Simulation summary

rev-vdW-DF2//r2SCAN+rVV10 gives the etch step (*O)3Si(NH2) + HF(g) + HF(g) → (*O)2SiF(NH2) + *OH + HF(g) (HF breaking the Si-O back bond, with a second HF as the proton's relay) on α-SiO2 (cristobalite) (101) functionalized with 4.9 NH2 groups per nm² (A_cell = 1.63 nm²) (remark: not checked against measurements; the surface is metastable, as it has a lower form) an energy of co-adsorption of both molecules prior to reaction (exothermic negative) of -1.39 eV, an overall reaction energy (isolated reactants to isolated products) of 0.50 eV, a ΔE_rxn (separated reactants → separated products, best site found) of -0.47 eV and a relative energy of the adsorbed product state (separated reactants = 0) of -0.09 eV.

r2SCAN+rVV10 predicts that the etch step (*N)HfF3 + HF(g) + H2O(g) → *NH + HfF4(g) + H2O(g) (HF breaking the last Hf-N back bond, with H2O as the proton's relay; once the site has reacted with 2 HF; Hf in place of the reacting Si atom; the site also has a dative bond to *NH2) on β-Si3N4(0001) (NH2: 6.0 nm⁻², NH: 6.0 nm⁻²) (A_cell = 1.50 nm²) (remark: not checked against measurements) has an energy of co-adsorption of both molecules prior to reaction (exothermic negative) of -1.58 eV, an overall reaction energy (isolated reactants to isolated products) of 0.54 eV, a relative energy of the adsorbed product state (separated reactants = 0) of -2.25 eV and a total desorption energy of the two gaseous products of 2.78 eV.